* Ta2Ga3 (P4/m), (100) surface, 9.6 Å film: PET-MAD-S 1.6 (machine-learned potential) surface energy 1.70 J/m2
* Hf$_2$ZrSSe$_5$ (P3m1): BLYP calculated widest gap near the Fermi level 0.362 eV, calculated gap between filled and empty levels 0.362 eV
* Cd$_3$SeTe$_2$ (010) surface (Imm2), 6.7 Å film: HSE06@PBE calculated smallest direct gap 2.187 eV
* intermetallic NiAl$_2$ (010) surface (P2$_1$/m), 4.2 Å film: PBE mean distance to the nearest neighbour 2.501 Å, distance between the film's outermost nuclei 3.054 Å, shortest distance between two atoms 2.401 Å